Calculated properties

Within RPBE//rev-vdW-DF2, the splitting of surface-bound H2O into surface-bound OH and one H adatom on Mo(110) with C6H5C2H5 preadsorbed at an areal density of 1.7 nm⁻² (1.75 nm² cell, PhEt: ethylbenzene) (remark: the search may have missed a lower arrangement of the layer; any barrier to entering the layer is left out) is found to have an ETS − E(gas-phase reactant) of 0.64 eV.
the reaction Si2H6* → SiH3SiH2* + H* on Ru(0001) precovered with 5.9 Cl per nm² (1.02 nm² cell) was studied in rev-vdW-DF2 (remark: this method missed its lab check on clean surfaces' barriers), where its ETS − E(gas-phase reactant) equals -2.73 eV.
Ir(hfac)(CO)2* → Ir(CF3C(O)CC(CF3)O)(CO)2* + H* on Ir(111) + 5.6 NH/nm² (1.61 nm² cell, hfac: hexafluoroacetylacetonate) was studied in optB88-vdW//rev-vdW-DF2 (remark: the same calculation in rev-vdW-DF2 missed its lab check on clean surfaces' barriers; the layer has a lower arrangement that the search missed; the barrier may be too high, as the path starts above the reactants' lowest state; counts from the reactant's rearranged layer; the top may be too high, as its layer is in a higher form than the reactant's; the search may have missed a lower arrangement of the layer), where its ETS − E(gas-phase reactant) equals -0.70 eV and its transition-state energy relative to that on the clean surface, both referenced to the gas phase equals 0.97 eV.